Compound & System & Theory & Remark & Fermi level, counted upwards from the conduction band minimum, at which the ion takes two electrons and parts into a neutral O vacancy and a distant ion (charge +1) [eV] \\
\hline
O-site F dopant in amorphous InGaZnO (In/Ga/Zn = 1/4/1) & O site, first coordination shell in the undefected structure: 2 Ga (1.81, 1.87 Å) + 1 Zn (1.94 Å) & DD-PBE0 & a learned potential made the glass; not checked against measurements; one site in one model & -0.24 \\
Cl_O in a-InGaZnO₄ & O site with Zn–O = 1.96 Å and In–O = 2.03, 2.08 Å before defect formation & r2SCAN & a learned potential made the glass; not checked against measurements; one site in one model & 0.35 \\
O-site Cl in amorphous Ga-Zn mixed oxide ([Ga]:[Zn] = 2:1) & O site, first coordination shell in the undefected structure: 2 Ga (1.84, 1.88 Å) + 1 Zn (1.96 Å) & r2SCAN & a learned potential made the glass; not checked against measurements; one site in one model & 0.33 \\
O-site Cl in amorphous In-Zn mixed oxide ([In]:[Zn] = 1:5) & 4-fold O site, pre-defect Zn–O distances 1.94/1.94/2.03/2.14 Å & r2SCAN & a learned potential made the glass; not checked against measurements; one site in one model; includes a lasting rearrangement of the glass & 1.33 \\